- Ta3Co8Al in C2/m, No. 12, at 4.5 GPa: DFT (PBEsol) density of states N(E) averaged over approximately EF ± 0.4 eV 0.614 states/eV per atom
- Sc2PtPdBi2 in R3m, No. 160: DFT (PBE) lowest Γ-point phonon frequency excluding acoustic modes (imaginary reported as negative) 59.84 cm⁻¹
- Na2SrTa2Te7 in I4/mmm, No. 139: DFT (PBE) density of states N(E) averaged over approximately EF ± 0.4 eV 0.525 states/eV per atom
- cubic perovskite AlBiO3: HSE06 hybrid DFT computed band gap 2.69 eV
- ordered Ge0.75Si0.25 in C2/m, No. 12: DFT (PBE) cell volume per atom 23.1 A^3/atom
- Ru6GeSi2 in P-62m, No. 189: DFT (PBE) cell volume per atom 14.0 A^3/atom
- Mg2CdZnO4 in P4/mmm, at 6 GPa: PET-MAD-S 1.6 (machine-learned potential) (remark: without LO-TO splitting) highest optical phonon frequency at Γ 612 cm⁻¹
- ThPt2Ge2 in P4/nmm, No. 129: r²SCAN+SOC cell volume per atom 19.0 A^3/atom
- MnFePtCo5 in Pmmm, No. 47, -1% uniaxial strain along [010]: MACE-MPA-0 (machine-learned potential) total energy per atom referenced to zero strain 1.002 meV atom⁻¹, uniaxial stress (tension positive) -2.712 GPa
- Zn2AsI in R3m, No. 160: r²SCAN+D3(BJ) computed lowest direct bandgap 0.809 eV
- SnGe2N4 in Imma, -1% biaxial strain in the (001) plane: r²SCAN+rVV10 hole effective mass (harmonic mean over directions) 0.710 m_e, total energy per atom referenced to zero strain 2.692 meV atom⁻¹, average in-plane stress (tensile positive) -4.038 GPa
- Mn2AlO4 in Imma, No. 74, +1.5% biaxial strain in the (001) plane: DFT (PBE) unit-cell parameter a 6.162 Å, lattice parameter b 6.162 Å, unit-cell parameter c 7.953 Å, ρ_calc 4.418 g cm⁻³, mean nearest-neighbour distance 1.869 Å, d_min(Mn–first shell) 1.986 Å
- InScGaAlS6 in R3, No. 146: DFT (PBE) formation enthalpy -1.02 eV per atom
- ordered InTe0.5Se0.5 in R3m, No. 160: PBE+D3(BJ) (remark: doubtful: the gap is so narrow that the bands may be crossed or inverted) computed band gap 0.03 eV
- rutile TiO2 in P42/mnm, +0.75% biaxial strain in the (001) plane: DFT (PBE) strain component in the direction normal to (001) -0.444 %
- MoSe2, sheet, on the lattice of MoS2: DFT (PBEsol) EA 3.82 eV